Calculated properties

Crystal; Case; Functional; Remark; Result
β-N4Si3; Hf substitutional on Si, charge -1, spin 1/2, about Cs symmetry, nucleus: Si with 4 N at 1.67 to 1.74 Å, 3.24 Å from the atom with the most spin; r2SCAN on HSE06 geometries; the isotropic part lacks core polarization; "isotropic hyperfine interaction with the ²⁹Si nucleus -13.5 MHz; anisotropic part b of the silicon-29 hyperfine interaction (where A∥ = a + 2b) -1.01 MHz"
bare a-InGaZnO4; In atom (bonded to 3 Cl, and to 2 O of the surface) of intact adsorbed InCl3, 0.86 nm⁻² coverage; r2SCAN ΔSCF on r2SCAN+rVV10 geometries; "its lab check passed, but had no case like this; one small patch, and a learned potential made the glass; its calibration, in a metal, may not carry over"; In 3d5/2 BE (vs. E_vac of the adsorbate-free surface, one-point calibration to experiment) 451.21 eV
chlorinated (-111) facet of m-HfO2 carrying 9.2 Cl per square nanometre; reaction Hf(acac)3* + Cl* → Hf vacancy + HfCl(acac)3(g) at a top Hf atom (originally bonded to 4 O and 3 Cl), 1.31 nm² supercell; rev-vdW-DF2//r2SCAN+rVV10; "not checked against measurements; a state may be metastable; crowded by its periodic images; includes the strain of a crowded layer; may include a rearrangement of the surface"; desorption energy of the etching product 1.67 eV
Mg-doped, O-deficient anatase TiO2 (1 Mg_Ti + 1 V_O in 16 f.u.); lowest-energy configuration found, zero stress, space group Pm; r2SCAN+rVV10; not checked against measurements; "mean distance between titanium and its coordinating neighbours 1.931 Å; minimum Ti bond distance d_min 1.794 Å; ECoN(Ti) 5.7; maximum Ti displacement from the ideal position 0.22 Å; mean distance between magnesium and its coordinating neighbours 2.028 Å; minimum Mg bond distance d_min 1.963 Å"
Ir(111)-(2×2) with 0.25 ML of O in fcc sites; "C atom (in C14H17Ru; bonded to H, 2 C and Ru; one of 8 alike) of the adsorbed product of the step Ru(EtCp)2 → C14H17Ru* + H* (Ru(EtCp)2 dissociates at a C-H bond of an ethyl's CH3), 0.98 nm⁻² coverage"; r2SCAN on r2SCAN+rVV10 geometries; "the product may have lower forms; the hole is probably overscreened in this small cell; a charge-transfer final state, so the main line may lie higher"; "QTAIM charge of C in the presence of the core hole, including the hole's charge -1.25 e; ΔN_Bader of the adsorbate (core-hole state minus ground state, overestimates charge transfer) 0.45"
a-Al2O3 with surface OH (rearranged structure) after OH → F exchange at 3.6 sites/nm²; reaction OH(surface) + HF(g) → F(surface) + H2O(g), 1.11 nm² supercell; RPBE//r2SCAN+rVV10; "not checked against measurements; a rebuilt layer, which a real surface needn't reach; one patch of a glass that a learned potential made"; "average ΔE of reaction over the coverage range from zero to the present coverage -0.44 eV; coverage-averaged reaction energy, 1.8 nm⁻² → this coverage -0.31 eV"
free pair of neutral neon and calcium atoms; head-on impact, CM-frame energies, lowest electronic state obtained; scalar-relativistic LDA; not checked against measurements; "minimum interatomic separation R_min in a collision at 1 eV 1.887 Å; minimum interatomic separation R_min in a collision at 3 eV 1.647 Å; minimum interatomic separation R_min in a collision at 10 eV 1.384 Å; minimum interatomic separation R_min in a collision at 30 eV 1.121 Å; minimum interatomic separation R_min in a collision at 100 eV 0.810 Å; minimum interatomic separation R_min in a collision at 300 eV 0.591 Å"
gas-phase reaction of CuI with CH3 to give atomic copper and CH3I; -; ωB97M-V//ωB97X-D3(BJ); -; "ratio of the Eckart tunneling-corrected to the uncorrected rate constant for the highest TS at 100 °C 1; ratio of the Eckart tunneling-corrected to the uncorrected rate constant for the highest TS at 200 °C 1; ratio of the Eckart tunneling-corrected to the uncorrected rate constant for the highest TS at 300 °C 1; ratio of the Eckart tunneling-corrected to the uncorrected rate constant for the highest TS at 400 °C 1"